Simulation summary

| Crystal | Space group | Case | Theory | Remark | Result |
|---|---|---|---|---|---|
| HfPdMnGa | F4̄3m, No. 216 | - | GGA-PBEsol | - | volume per atom 14.7 Å³ per atom |
| Nb₅W₄Co | P4/mmm, No. 123 | - | r²SCAN | not the ground state; doubtful | volume per atom 16.3 Å³ per atom |
| FePt4Ni4 | I4/mmm | - | SOGGA | - | magnetic moment per atom 0.77 Bohr magnetons per atom |
| NaCu₃S₂ | R3̄m, No. 166 | - | DFT-LDA | - | density of states within about 0.2 eV of the Fermi energy 0.104 states/eV per atom |
| Ag₇Pb | Fm3̄m, No. 225 | - | r2SCAN+rVV10 | - | ΔEf 0.06 eV atom⁻¹ |
| Ca₆W₂N₆O | R3̄, No. 148 | pressurized to 3 GPa | r²SCAN | - | calculated bandgap energy 1.57 eV |
| Cu₃AsSe₄ | Pm, No. 6 | in the unit cell of Cu₃AsS₄ | DFT-LDA | - | density of states within about 0.2 eV of the Fermi energy 0.549 states/eV per atom |
| CdZn₄S₃Se₂ | I4̄m2, No. 119 | - | PET-MAD-S 1.6 (machine-learned potential) | without LO-TO splitting | top zone-centre optical mode 310 cm^-1 |